DFT results

We ran DD-r²SCAN on the Mg_In-V_In associate in bixbyite indium oxide (Ia3̄, no. 206) (in its lowest form at each charge) (remark: the supercell may bias an open shell's anisotropy; not checked against measurements) and found that its lower bound over defect orientations of the formation energy change per unit tensile biaxial strain in the (001) plane, charge -1, Fermi level at VBM is -25 meV/%, its maximum dE_f/dε over defect orientations for biaxial tensile strain in the (001) plane, q = -1, E_F at the VBM is 65 meV/%, its rate of change of the formation energy with uniaxial-stress tensile strain along [110], q = -1, Fermi energy at the valence band edge, lowest value over orientations is -44 meV/% and its max. dE_f/dε over orientations (uniaxial stress ∥ [110], tensile ε > 0, q = -1, E_F = E_VBM) is 89 meV/%. When H_O in an amorphous-ZrO₂ stack between TiN(001) electrodes carrying 5.2×10¹⁴ additional O per cm² (1.9 Å from the electrode's outer plane at interface 1, at a site bonded to 1 Ti + 2 Zr, 8.6×10¹³ per cm²) is calculated with HSE06 (remark: one site in one model), the number of electrons the electrode gains from the defect, from Bader analysis is 0.40 and the hydrogen Bader charge is -0.62 e. When the gas-phase dissociative electron attachment e⁻ + NbO(OH)(OiPr)2 → Nb(OH)(OiPr)2⁻ + O is calculated with r²SCAN-D4//ωB97X-D3(BJ) (remark: not checked against measurements), the 0 K thermochemical limit for the reaction is 7.77 eV. When Os migration by the interstitial mechanism in MoSi2 (I4/mmm) is calculated with r2SCAN, the net atomic charge of Os from Bader analysis, lowest-energy state is -3.06 e, the magnetic moment of Os in the lowest-energy state is 0.22 Bohr magnetons, the relaxation volume Ω_rel of the lowest-energy state is 29.5 Å^3, the minimum Os-Si distance in the ground state is 2.18 Å and the minimum Os-Mo distance in the ground state is 2.67 Å.